Calculated properties

r2SCAN+rVV10 gives the etch step (*O)2SiF2 + HCl(g) + NH3(g) → (*O)SiClF2 + *OH + NH3(g) (HCl breaking the Si-O back bond, with NH3 as the proton's relay; once the site has reacted with 1 HF) on OH-functionalized amorphous SiO2 at 4.1 OH/nm² (Si site with initial bond lengths Si-F 1.57, 1.58 Å and Si-O 1.60, 1.61 Å, breaking the 1.61 Å bond, 1.45 nm² cell) (remark: this method missed its lab check on barriers; a higher saddle may lie on the way; a proton is already shared or passed in the adsorbed state; one patch of a glass that a learned potential made; one site of one small amorphous model; the saddle covers only a later part of the step; the surface is metastable, as it has a lower form) a forward barrier from the adsorbed state of 1.37 eV and an overall reaction barrier, taken as the greatest climb from any state to a later one on the energy profile including desorption of 1.97 eV. r2SCAN+rVV10 gives the reaction GeCl2(g) → GeCl2* (addition to dangling bonds; the Ge atom bridges the two sites) at two bonded surface atoms (bare Ge and bare Ge) on otherwise H-terminated Ge(110) (in-plane supercell area 1.36 nm²) (remark: this method missed its lab check on barriers; a barrierless path may exist; a lower path may exist) an Ea (relative to the adsorbed state) of 0.19 eV, a TS energy vs. separated reactants of -0.73 eV and a reverse barrier of 0.30 eV. r2SCAN+rVV10 gives the etch step (*Si)2(*SiCl)Si• + Cl2(g) → (*Si)2(*SiCl)SiCl + Cl(g) (the dangling bond taking Cl from Cl2) on Cl-Si(100) surface (2×1, 1 Cl on each dimer atom) (A_cell = 1.18 nm²) (remark: this method missed its lab check on barriers; a higher saddle may lie on the way; semilocal DFT tends to lower or remove radicals' barriers) a forward barrier from the adsorbed state of 0.18 eV. ωB97M-V//r2SCAN+rVV10 gives the reaction H(g) + F* → HF(g) (abstraction by a radical) at a surface C atom on diamond (111) (H-terminated apart from the reacting site) (neighbouring C site occupied by H, cell area 0.88 nm²) (remark: r2SCAN+rVV10 missed its lab check on barriers) an Ea (relative to the adsorbed state) of 1.03 eV, a TS energy vs. separated reactants of 1.05 eV, a barrier for the back reaction of the adsorbed products of 1.79 eV and an energetic span of the reaction path, desorption included (largest rise from any state to a later one) of 1.05 eV.